- HexSH adsorbed on amorphous Al2O3 with 7.2 OH per nm², coverage 0.45 × 10¹⁴ cm⁻², molecular state: r2SCAN+rVV10 (remark: one small patch, and a learned potential made the glass; the surface is metastable, as it has a lower form) deformation energy of the surface 0.31 eV, deformation energy of the adsorbate 0.02 eV, interaction energy of the deformed adsorbate and surface -1.42 eV, nonlocal dispersion term of the adsorption energy -0.50 eV